First-principles data

Within HSE06 hybrid DFT, monoclinic Zn₄SbPN₆ (space group #8) is found to have a calculated bandgap of 2.64 eV.
Within DFT (PBEsol), tetragonal Pt₄Pd₃Si (space group #139) ([110]–[001] shear strain: +1.12%) (remark: without LO-TO splitting) is found to have a highest phonon wavenumber at q = 0 (without LO–TO splitting) of 255 cm⁻¹.
Within HSE06 hybrid DFT, cubic platinum digermanide (PtGe₂) (space group #225) (remark: without LO-TO splitting) is found to have a highest phonon wavenumber at q = 0 (without LO–TO splitting) of 176 cm⁻¹.
Within PET-OMat-S (machine-learned potential), Ni2Cu2Al (space group I4/mmm) (+2% biaxial strain in the (001) plane) (remark: without LO-TO splitting) is found to have a highest phonon wavenumber at q = 0 (without LO–TO splitting) of 317 cm⁻¹.
SbRuO3 (space group R3c) was studied in HISS (remark: doubtful: it relaxed to a cell whose proportions differ from the given one's by over 8%), where its density of states within about 0.4 eV of the Fermi energy equals 0.272 states/eV per atom and its highest zone-center phonon frequency of the computed cell equals 575.4 cm⁻¹.
Within HSE06+D3, Kr (space group P63/mmc) (at 3 GPa) is found to have a volume per atom of 35.5 Å³ per atom.
Within mBEEF, trigonal Cd₂Zn₂S₃Te (space group #156) (lattice parameters set to Mg₂Zn₂S₃Te values) is found to have a calculated bandgap of 0.32 eV.
Within M06-SX, cubic Hg₄Te₃S (space group #215) (remark: doubtful: it includes the strain energy of another functional's geometry) is found to have a mixing energy relative to HgTe and HgS in the F-43m structure of 22.58 meV per atom.